{"formula": "V_As+F defect near the interface of a pseudomorphic In₀.₅Ga₀.₅As film on InP(001)", "case": "z = 0.8 Å into In₀.₅Ga₀.₅As, with z = 0 at interface 1", "xc": "hybrid DFT (HSE06)", "remark": "one site in one model; not checked against measurements", "fluorine binding energy relative to the interstitial 8.2 Å inside In₀.₅Ga₀.₅As, with the Fermi level at the valence band maximum of In₀.₅Ga₀.₅As (positive if bound) [eV]": 2.17}